Within r²SCAN+rVV10, Ca3Se2Cl2 (space group R-3m) is found to have a net moment of 0.00 μB per atom.
Within DFT-r2SCAN, hexagonal Ni$_3$N is found to have a density of 8.22 g/cm³, an energy above competing phases of 31 meV/atom, a cohesive energy of 4.66 eV/atom and a states at Fermi level of 0.53 per eV per atom. Measurements on Ni3N (hexagonal, P6322) find a density of 7.66 g/cm³.